Calculated properties

formula	method	log10 of the contact resistivity in Ω cm²
sulfur replacing silicon at site 1 (surrounded by 2 Ti and 3 Si) in atomic plane 1 of sample 1 of an amorphous Ti0.33Si0.67 contact on silicon	a tunnelling model on r2SCAN (unrelaxed)	-9.32
Se substituting for Si in atomic plane 5 of the interface between amorphous Ti0.33(Si,Ge)0.67 and Si0.5Ge0.5 (site 1, coordinated by 1 Ge and 3 Si, sample 4)	a tunnelling model on HSE06 + SOC	-9.43